DFT results

wurtzite-derived BeSiN$_2$(100) surface, film thickness 10.0 Å; r²SCAN; calculated E$_g$ 2.85 eV
Rb2PdH4 (I4/mmm), (100) surface, 15.0 Å film; r²SCAN; calculated E$_g$ 2.80 eV
LaMnFeSi$_2$(100) surface (I$\bar{4}$m2), film thickness 7.9 Å; HSEsol; calculated E$_g$ 0.00 eV
CaLa2ZrO6 (R-3), (10-10) surface, 3.4 Å film; r2SCAN+D3(BJ)-ATM; calculated E$_g$ 3.33 eV
Ta3B2 (P4/mbm), (101) surface, 5.8 Å film; HSE12s; calculated E$_g$ 0.00 eV
Zr$_2$ZnN(11$\bar{2}$0) surface (R$\bar{3}$m), film thickness 6.5 Å; HSE06; calculated E$_g$ 0.00 eV
InAl$_5$(110) surface (P4/mmm), film thickness 8.3 Å; HSE06; calculated E$_g$ 0.00 eV
AuCu8 (I4/mmm), (100) surface, 11.6 Å film; PBEsol; calculated E$_g$ 0.00 eV
TiGeTe$_4$ (Cmc2$_1$), nanosheet, 1L; HISS+SOC; calculated E$_g$ 1.08 eV
Cr$_4$Ni(010) surface (Fmmm), film thickness 7.7 Å; r²SCAN; calculated E$_g$ 0.00 eV
Li$_4$AlGa$_3$Se$_8$ (I$\bar{4}$m2); rSCAN; calculated E$_g$ 1.82 eV
MgBePo$_2$ (P$\bar{4}$m2); PBEsol; calculated E$_g$ 0.99 eV